Simulation summary

Ca2TiIrO6 [P21/c] | r²SCAN | formation energy -2.65 eV/atom